First-principles data

gaseous HfCl3(O2CH), name: trichloro(formato)hafnium / ωB97X-D3(BJ) / minimum center–ligand bond length r(Hf–Cl): 2.322 Å / maximum Hf–Cl distance (central atom to ligand): 2.333 Å / minimum center–ligand bond length r(Hf–O): 2.162 Å / maximum Hf–O distance (central atom to ligand): 2.235 Å / smallest angle between two Hf–Cl bonds at the same Hf atom: 103 ° / largest Cl–Hf–Cl bond angle: 114 °
gaseous HfCl3(NMe2) / PBE0-D3(BJ) / shortest centre–ligand Hf–Cl bond length: 2.323 Å / d_max(Hf-Cl), center to ligand: 2.333 Å / Hf-N internuclear separation (center-ligand): 1.970 Å / intrinsic atomic orbital (IAO) charge of the central Hf atom: 1.27 e / q(Hf) of the central atom from Bader analysis: 2.42 e